First-principles data

Compound; Symmetry; System; Theory; Remark; Electron affinity [eV]
Al2TeSe; -; sheet; HSE06@PBE; doubtful; 3.38
orthorhombic ordered Mg0.5Zn0.5O; Pmn21; (100) slab, 9.9 Å thick film; PBE0@PBE; -; 3.09